Relaxed structures from a DFT study of a free-standing 2.98 nm thick (10-10) film of Co (P63/mmc); 28 atomic layers, both faces Co-terminated and cut 0.71 Å above the next layer

They can include metastable forms, forms that only their symmetry keeps from distorting, and reference structures, such as a clean host or a free molecule. Many lattices were held, and may come from another functional.

A film (28 Co atoms, net moment 44.4 μB), relaxed in PBEsol:
28
Lattice="2.454 0 0 0 3.9624 0 0 0 43.3" pbc="T T F"
Co 0 0.991 7.551
Co 1.227 2.972 8.166
Co 1.227 0.991 9.6
Co 0 2.972 10.298
Co 0 0.991 11.732
Co 1.227 2.972 12.432
Co 1.227 0.991 13.854
Co 0 2.972 14.562
Co 0 0.991 15.982
Co 1.227 2.972 16.689
Co 1.227 0.991 18.107
Co 0 2.972 18.816
Co 0 0.991 20.234
Co 1.227 2.972 20.942
Co 1.227 0.991 22.358
Co 0 2.972 23.066
Co 0 0.991 24.484
Co 1.227 2.972 25.193
Co 1.227 0.991 26.611
Co 0 2.972 27.318
Co 0 0.991 28.738
Co 1.227 2.972 29.446
Co 1.227 0.991 30.868
Co 0 2.972 31.568
Co 0 0.991 33.002
Co 1.227 2.972 33.7
Co 1.227 0.991 35.134
Co 0 2.972 35.749
